DFT results

With DFT-HSE06, we obtain for the Sc–Si complex (Sc_Al–Si_Al) in AlN (aluminum nitride) (charge 0, spin 1/2, about C1 symmetry, nucleus: Sc with 4 N at 2.05 to 2.13 Å, part of the defect and with the most spin) (remark: not checked against measurements) a quadrupole coupling eQVzz/h of ⁴⁵Sc of -20.9 MHz and a field-gradient asymmetry η of 0.79.